Simulation summary

* phosphorus at the Σ7 (321)[-111] symmetric tilt grain boundary in body-centered cubic tungsten, one solute per 0.94 nm² of GB, occupying the most loosely packed W site: DFT (r2SCAN) (remark: this method missed its lab check) segregation energy from a substitutional site in bulk W (negative if bound) -0.91 eV